Simulation summary

According to optPBE-vdW, Au6GeIn2Sn7Sr4 [I-42m, #121] (remark: doubtful: the cell and its end members may not have kept one structure) has an energy of mixing from Sr2InAu3Sn4 and Sr2InAu3Ge4 in the P-4m2 structure of 8.271 meV/atom.